LDA predicts that Al₂TaC₂ [Immm] (under 3 GPa pressure) has a calculated band-gap energy of 0.0 eV.
PBEsol+DMFT predicts that Fe₂CoSn [F4̄3m] has a calculated band-gap energy of 0.0 eV.
r2SCAN+SOC predicts that Ir₂Pd₂CoNi₃Si₄ [Fmm2] (sheared by +2.25% between the [010] and [100] axes) has a calculated band-gap energy of 0.0 eV.
SCAN+rVV10 gives ZnBAsO₅ [P3₁21] a calculated band-gap energy of 2.4 eV.
HSE06 predicts that Cu₃AgZn₂Si₂Te₈ [C2] (-0.5% (010) biaxial strain) has a calculated band-gap energy of 1.0 eV.
HSE06 predicts that CdZn₅S₄Te₂ [R3] has a calculated band-gap energy of 2.2 eV.
MS1 predicts that Fe4PtPd3 [P4/mmm] has a calculated band-gap energy of 0.0 eV.
rev-vdW-DF2 predicts that NbMoTe4 [Amm2] (+1.6% uniaxial strain along [100], other dimensions held) has a calculated band-gap energy of 0.0 eV.
PBEsol gives Sc₅RhAu₄ [P4/mmm] a calculated band-gap energy of 0.0 eV.
HSE06+D3(BJ) gives C4H6AuF6N2P [Pa-3] (+2% uniaxial strain along [110], other dimensions held) (remark: doubtful: the cells may differ in a second way, such as a distortion that only some of them made, so their differences needn't come from the stated change) a calculated band-gap energy of 5.9 eV.
HSE06+D3(BJ) gives cyclododecasulfur (S) (+0.8% (010) biaxial strain) a calculated band-gap energy of 3.2 eV. In experiments on unstrained S (Fddd), the band gap is 2.65 eV (direct).
HSE06+D3(BJ) predicts that SO₂ [Fm3̄m] has a calculated band-gap energy of 0.7 eV.
HSE06 gives La₁₂NiAuIn₄ [P6̄2m] a calculated band-gap energy of 0.0 eV.
HSE06 predicts that Cs₃KRb₂S₆ [Imm2] has a calculated band-gap energy of 2.8 eV.
HSE03 gives Sn₃Pb₃S₂Te₄ [Pm] a calculated band-gap energy of 0.2 eV.
DD-RSH-CAM gives cytosine monohydrate (C₄H₇N₃O₂) [P2₁/c] a calculated band-gap energy of 7.2 eV.